Q: What does r2SCAN+rVV10 with HSE06 band edges give for the point defect Ti_V in V₂O₃(SeO₃)₂ (P2₁/c, #14) (at (0.39, 0.13, 0.63) on a 4e lattice site)?
A: The transition level above valence band (0/-1) is 0.99 eV and the transition level below conduction band (0/-1) is 2.31 eV.

Task: estimate the r2SCAN with HSE06 band edges result for Ti on Cu's site in Cu2TiTe3 (C2/m) (site 4i at 0.05 0 0.15).
Answer: transition level above valence band (+1/0) 0.30 eV and transition level below conduction band (+1/0) 0.10 eV

Task: estimate the PBE0 result for the Hf_Al-Hf_Al associate in wurtzite AlN (P6₃mc, #186).
Answer: transition level above valence band (+2/+1) 3.97 eV, transition level above valence band (+1/0) 4.80 eV, transition level above valence band (0/-1) 5.41 eV and transition level above valence band (-1/-2) 5.92 eV

Q: What does hybrid DFT (HSE06) give for Si on N's site in gamma-Si3N4 (Fd-3m)?
A: The transition level above valence band (+3/+2) is 2.42 eV, the transition level below conduction band (+3/+2) is 2.33 eV, the transition level above valence band (+2/+1) is 2.64 eV, the transition level below conduction band (+2/+1) is 2.11 eV, the transition level below conduction band (+1/0) is 1.70 eV and the transition level above valence band (0/-1) is 3.48 eV.

Q: What does r2SCAN+rVV10 with HSE06 band edges give for the point defect F_Se in ordered ZnTe₀.₅Se₀.₅ (P3m1, #156)?
A: The transition level above valence band (+1/-1) is 1.16 eV and the transition level below conduction band (+1/-1) is 0.34 eV.

Q: What does r2SCAN with HSE06 band edges give for interstitial H in BaCaO2 (Pnma) (remark: further charges may be stable)?
A: The transition level above valence band (+1/-1) is 2.73 eV and the transition level below conduction band (+1/-1) is 1.54 eV.

Q: What does hybrid DFT (HSE06) give for the point defect N_Se in Sr₆SeS₅ (C2/m, #12)?
A: The transition level above valence band (+1/0) is 0.81 eV, the transition level below conduction band (+1/0) is 2.55 eV, the transition level above valence band (0/-1) is 1.78 eV and the transition level below conduction band (0/-1) is 1.58 eV.

Task: estimate the r2SCAN with HSE06 band edges result for the point defect V_O in titanite-type CaAlTaO₅ (Wyckoff site 8f, x = 0.19, y = 0.44, z = 0.91).
Answer: transition level above valence band (+2/0) 4.13 eV, transition level below conduction band (+2/0) 1.41 eV, transition level above valence band (0/-1) 5.09 eV and transition level below conduction band (0/-1) 0.46 eV